Task: estimate the MACE-MPA-0 (machine-learned potential) result for Ta2V2CN3 [Pmm2].
Answer: lowest Γ-point phonon frequency excluding acoustic modes (imaginary reported as negative) 76.02 cm⁻¹

Q: What does PET-MAD-S 1.6+D3(BJ) (machine-learned potential) give for Br2 Fr3 H1 [P-3m1, #164]?
A: The volume per atom is 42.0 Å3/atom.

Task: estimate the GGA-PBEsol result for C1 Hf1 N1 Ti3 [Amm2, #38] (remark: without LO-TO splitting).
Answer: highest-frequency Γ mode without LO–TO splitting 681 cm⁻¹

Q: What does PET-OMAD-S (machine-learned potential) give for InGaTeS5 [P1]?
A: The heat of formation is -0.31 eV atom⁻¹.